DFT results

magnesium gallium chromium oxide MgGaCrO4 in P4122, tetragonal
functional: r2SCAN+DMFT at 600 K with no U on the anions
E(α = 5 μm⁻¹) in DMFT (insulator): 3.2 eV
solar-weighted absorptance of a 200 nm layer from dynamical mean-field theory: 9 %
DMFT absorption coefficient at 633 nm: 0.1 per μm
633 nm optical reflectivity within DMFT: 13 %
paramagnetic band gap in the DMFT optical calculation: 1.8 eV

bunsenite (nickel oxide)
functional: r2SCAN+DMFT at 600 K with no U on the anions
E(α = 5 μm⁻¹) in DMFT (insulator): 4.4 eV
solar-weighted absorptance of a 200 nm layer from dynamical mean-field theory: 0.0 %
DMFT absorption coefficient at 633 nm: 0.0 per μm
633 nm optical reflectivity within DMFT: 11 %
paramagnetic band gap in the DMFT optical calculation: 3.0 eV
experiment: band gap = 4.0 eV (rock-salt, approximate, gap for the d states)

HfV3O9 in Cc
functional: r2SCAN+DMFT at 600 K with no U on the anions
E(α = 5 μm⁻¹) in DMFT (insulator): 1.1 eV
fraction of incident solar energy absorbed by the 200 nm insulating layer in DMFT: 50 %
DMFT absorption coefficient at 633 nm: 3.8 per μm
633 nm optical reflectivity within DMFT: 11 %

ilmenite-type nickel titanate
functional: r2SCAN+DMFT at 600 K with no U on the anions
E(α = 5 μm⁻¹) in DMFT (insulator): 3.2 eV
fraction of incident solar energy absorbed by the 200 nm insulating layer in DMFT: 4 %
DMFT absorption coefficient at 633 nm: 0.0 per μm
633 nm optical reflectivity within DMFT: 17 %
paramagnetic band gap in the DMFT optical calculation: 3.1 eV

iron platinum oxide Fe2Pt2O7 in P21/c, monoclinic
functional: PBEsol+DMFT at 600 K with no U on the anions
E(α = 5 μm⁻¹) in DMFT (insulator): 1.3 eV
DMFT absorption coefficient at 633 nm: 15.9 per μm
633 nm optical reflectivity within DMFT: 30 %
paramagnetic band gap in the DMFT optical calculation: 0.7 eV
solar-weighted absorptance of a 200 nm layer from dynamical mean-field theory: 73 %

vanadium tungsten oxide VWO4 in C2/m, monoclinic
functional: r2SCAN+DMFT at 600 K with no U on the anions
E(α = 5 μm⁻¹) in DMFT (insulator): 1.3 eV
fraction of incident solar energy absorbed by the 200 nm insulating layer in DMFT: 74 %
DMFT absorption coefficient at 633 nm: 13.4 per μm
633 nm optical reflectivity within DMFT: 21 %

calcium vanadium oxide Ca2VO4 in Pbam, orthorhombic
functional: r2SCAN+DMFT at 600 K with no U on the anions
E(α = 5 μm⁻¹) in DMFT (insulator): 3.3 eV
solar-weighted absorptance of a 200 nm layer from dynamical mean-field theory: 12 %
DMFT absorption coefficient at 633 nm: 1.7 per μm
633 nm optical reflectivity within DMFT: 15 %

NiV2O6 in P-1
functional: r2SCAN+DMFT at 600 K with no U on the anions
E(α = 5 μm⁻¹) in DMFT (insulator): 2.6 eV
solar-weighted absorptance of a 200 nm layer from dynamical mean-field theory: 17 %
DMFT absorption coefficient at 633 nm: 0.0 per μm
633 nm optical reflectivity within DMFT: 20 %
paramagnetic band gap in the DMFT optical calculation: 2.3 eV